Simulation summary

Compound, Case, Theory, Remark, Result
the reaction MoCl4* → MoCl3* + Cl* on Mo(110), -, RPBE//rev-vdW-DF2, "the barrier may be too low, as DFT didn't follow the whole path; it probably has a faster way to split", activation barrier from the adsorbed reactant 0.16 eV; energy of the transition state relative to the gas-phase reactant -3.43 eV
"loss of one H atom from adsorbed SiH2Cl2 to the surface, forming SiHCl2* and H*, on Si-terminated CoSi2(111)", -, rev-vdW-DF2, this method missed its lab check; the saddle is mainly another motion than the bond's breaking, activation barrier from the adsorbed reactant 0.35 eV; energy of the transition state relative to the gas-phase reactant -0.01 eV
the reaction CH3CH(CH3)CH3* → CH3C(CH3)CH3* + H* on Ru(10-15), -, rev-vdW-DF2, this method missed its lab check, activation barrier from the adsorbed reactant 0.42 eV; energy of the transition state relative to the gas-phase reactant -0.31 eV
CHCC(C)CHCHC(ads) → CHCCCHCHC(ads) + C(ads) on Ir(211), -, optB88-vdW//rev-vdW-DF2, the same calculation in rev-vdW-DF2 missed its lab check; a much lower path may exist, activation barrier from the adsorbed reactant 1.77 eV
the reaction CH3O* → CH3* + O* on Al/Co-terminated CoAl(110), -, RPBE//rev-vdW-DF2, -, activation barrier from the adsorbed reactant 1.45 eV
reaction Al(acac)(CH3)2* → Al(acac)(CH3)* + CH3* on Rh(111), acac: acetylacetonate, optB88-vdW//rev-vdW-DF2, the same calculation in rev-vdW-DF2 missed its lab check; a bond is so stretched that an adsorbate may be little more than its pieces, activation barrier from the adsorbed reactant 0.03 eV
reaction chain-C6* → CCCC* + C2* on Si-terminated IrSi(011) (axes b < a < c), chain-C6: a chain of bare carbon atoms, RPBE//rev-vdW-DF2, -, activation barrier from the adsorbed reactant 2.12 eV
bond scission step MoNI* → MoI* + N* on the Mo/N-terminated (001) facet of β-Mo2N, -, optB88-vdW//rev-vdW-DF2, "the same calculation in rev-vdW-DF2 missed its lab check; the barrier may be far too high, as the path may not begin at the reactant's lowest pose", activation barrier from the adsorbed reactant 1.22 eV
"loss of one Br atom from adsorbed CH3Br to the surface, forming CH3* and Br*, on Si-terminated Mo3Si(110)", -, RPBE//rev-vdW-DF2, -, activation barrier from the adsorbed reactant 1.01 eV; energy of the transition state relative to the gas-phase reactant 1.00 eV
the reaction CH3I* → CH3* + I* on Si-terminated tetragonal MoSi2(112), -, RPBE//rev-vdW-DF2, -, activation barrier from the adsorbed reactant 0.57 eV; energy of the transition state relative to the gas-phase reactant 0.55 eV
surface dissociation step SiI4* + * → SiI3* + I* on Ni/Si-terminated NiSi(111), -, RPBE//rev-vdW-DF2, "the saddle is mainly another motion than the bond's breaking; the reactant is unbound in this method, so this means little", activation barrier from the adsorbed reactant 0.07 eV
the reaction CHCHCH* → C2H2* + CH* on Ni(111), -, optB88-vdW//rev-vdW-DF2, "the same calculation in rev-vdW-DF2 missed its lab check; the saddle has no imaginary mode on a rigid slab; the barrier may be too low, as DFT didn't follow the whole path", activation barrier from the adsorbed reactant 0.83 eV